crystal  space group  case  method  remark  result
(0 1 0) monoclinic Sr₂Ag surface  C2/m  8.6 Å film  HSE06  -  density of states within about 0.2 eV of the Fermi level 0.699 states/eV per atom
(1 1 0) tetragonal ordered TaW₀.₅Mo₁.₅N₂ surface  P4mm  8.5 Å film  PBEsol  -  density of states within about 0.2 eV of the Fermi level 0.490 states/eV per atom
Sc2NiAg  P4/mmm  (110) surface, 6.7 Å film  r2SCAN+rVV10  -  density of states within about 0.2 eV of the Fermi level 0.717 states/eV per atom
(0 0 1) tetragonal ordered Cd₀.₈Hg₀.₂O surface  I4/m  9.4 Å film  N12  doubtful: the average over energy may be far from the value at the Fermi level itself, and can even change the other way  density of states within about 0.2 eV of the Fermi level 0.323 states/eV per atom
Pd3Se  Cmcm  (100) surface, 11.5 Å film  PBEsol  -  density of states within about 0.2 eV of the Fermi level 0.589 states/eV per atom
(1 0 0) tetragonal BaAg₂InSe₄ surface  I4̄2m  7.2 Å film  HSE06  -  density of states within about 0.2 eV of the Fermi level 0.590 states/eV per atom
(1 0 0) tetragonal Pt₂PdNi₆ surface  P4₂/mnm  11.5 Å film  r2SCAN  -  density of states within about 0.2 eV of the Fermi level 0.917 states/eV per atom; spin polarisation near the Fermi level -67.74 %; largest spin moment on one atom 1.095 μB
Mg₅Bi  -  (10-10) film, about 8 Å thick ({11-20} on the underlying hexagonal axes), with Al for the outermost Mg  PBEsol  doubtful  density of states within about 0.2 eV of the Fermi level 0.337 states/eV per atom